DFT results

Task: estimate the r2SCAN ΔSCF on r2SCAN+rVV10 geometries result for a Br atom (bonded to Si, and to Ru of the surface; one of 3 alike) of intact adsorbed SiBr4 on bare Ru(0001) (coverage 0.99 per nm²) (remark: not checked against measurements; at best metastable, as a reacted form is lower).
Answer: core-level Br 3d5/2 binding-energy shift (relative to Br bonded to Si in gaseous SiBr4, after adding the adsorbate-free surface's work function) -1.31 eV, initial-state part of the Br 3d5/2 shift (relative to Br bonded to Si in gaseous SiBr4, after adding the adsorbate-free surface's work function) 1.59 eV and final-state (screening) part of the Br 3d5/2 shift (relative to Br bonded to Si in gaseous SiBr4, after adding the adsorbate-free surface's work function) -2.90 eV

Q: What does r2SCAN ΔSCF on r2SCAN+rVV10 geometries give for a Br atom (in Br3Sn; bonded to Sn, and to Zn of the surface; one of 2 alike) of the adsorbed product of the step O-H* + SnBr4 → O-SnBr3* + HBr on ZnO(0001) (wurtzite, hydroxylated, 5.6 bridging OH/nm²) (coverage 0.92 per nm²) (remark: not checked against measurements; the slab has an unscreened polarization field; the product may have lower forms)?
A: The core-level Br 3d5/2 binding-energy shift (relative to Br bonded to Sn in gaseous SnBr4) is -4.08 eV, the initial-state part of the Br 3d5/2 shift (relative to Br bonded to Sn in gaseous SnBr4) is -2.76 eV and the final-state (screening) part of the Br 3d5/2 shift (relative to Br bonded to Sn in gaseous SnBr4) is -1.32 eV.

Q: What does r2SCAN ΔSCF on r2SCAN+rVV10 geometries give for a Br atom (bonded to Ti of the surface; one of 2 alike) of reacted SiBr4 (split into Br2Si (on Si and Ti) and 2 × Br (on Ti)) on bare C54-TiSi2(001) (coverage 0.64 per nm²) (remark: not checked against measurements; the thin slab distorts; the surface is metastable, as it has a lower form; other products may be lower)?
A: The core-level Br 3d5/2 binding-energy shift (relative to Br bonded to Si in gaseous SiBr4, after adding the adsorbate-free surface's work function) is -4.45 eV, the initial-state part of the Br 3d5/2 shift (relative to Br bonded to Si in gaseous SiBr4, after adding the adsorbate-free surface's work function) is -1.87 eV and the final-state (screening) part of the Br 3d5/2 shift (relative to Br bonded to Si in gaseous SiBr4, after adding the adsorbate-free surface's work function) is -2.58 eV.

Q: What does r2SCAN ΔSCF on r2SCAN+rVV10 geometries give for a Br atom (bonded to Si; accepting an H bond from O; one of 3 alike) of intact adsorbed SiBr4 on a-HfO₂ functionalized with OH at 6.7 groups/nm² (coverage 0.84 per nm²) (remark: not checked against measurements; one small patch, and a learned potential made the glass; at best metastable, as a reacted form is lower)?
A: The core-level Br 3d5/2 binding-energy shift (relative to Br bonded to Si in gaseous SiBr4) is -3.54 eV, the initial-state part of the Br 3d5/2 shift (relative to Br bonded to Si in gaseous SiBr4) is -2.29 eV and the final-state (screening) part of the Br 3d5/2 shift (relative to Br bonded to Si in gaseous SiBr4) is -1.25 eV.